DFT results

MgTe (space group Fm-3m) by DFT (r2SCAN) → E − EZB 74.59 meV/atom
RbCdClBr2 (space group P21/m, No. 11), biaxially strained by +1.5% in the (001) plane by DFT (LDA) → theoretical Eg 2.73 eV
Ta2AgGa5 (space group P4/mmm) by hybrid DFT (HSE06) → mean density of states in a window of roughly ±0.2 eV centred on EF 0.323 states/eV per atom
Mo4C3Si (space group Pmm2, No. 25) by rev-vdW-DF2 → mean density of states in a window of roughly ±0.2 eV centred on EF 0.351 states/eV per atom
MgLaCuZn (space group F-43m) by DFT (PBEsol) → elastic stiffness constant C44 25.60 GPa, orientationally averaged unscreened plasma frequency 3.337 eV, direction-averaged ρλ 21.11 10⁻¹⁶ Ω m², Poisson's ratio from the Hill-averaged bulk and shear moduli 0.320, aggregate compressional wave velocity VP 4.056 km s⁻¹, polycrystalline shear wave velocity 2.087 km s⁻¹
HfPtPdZn (space group I-4m2, No. 119) by DFT (PBEsol) (remark: doubtful) → electron-phonon resistivity at 300 K 43.2 μΩ·cm
SnZrICl5 (space group P1, No. 1) by DFT (PBEsol) → ε∞ (isotropic average) 5.030, directionally averaged long-wavelength refractive index 2.243
Nb6Mo4CoRu (space group I4/mmm, No. 139) by DFT (PBEsol) → mean density of states in a window of roughly ±0.4 eV centred on EF 0.774 states/eV per atom, spin polarization ratio near the Fermi energy 2.09 %, VRH shear modulus G 69.90 GPa, Young's modulus (Voigt–Reuss–Hill average) 190.2 GPa, maximum zone-centre phonon frequency ω_max of the modelled cell 253.8 cm⁻¹, largest on-site spin moment 0.735 μ_B